Simulation summary

Crystal  Space group  Case  Functional  Nearest-neighbour Re–Se distance, charge state +3 [angstrom]  off-center displacement of Re (charge state +3) [angstrom]  Nearest-neighbour Re–Se distance, charge state +2 [angstrom]  off-center displacement of Re (charge state +2) [angstrom]  Nearest-neighbour Re–Se distance, charge state +1 [angstrom]  off-center displacement of Re (charge state +1) [angstrom]
MgZn₃Se₄  No. 215  Re-for-Mg substitution (Re_Mg), alloy with ordered site occupancies  HSE  2.36  0.03  2.38  0.01  2.41  0.00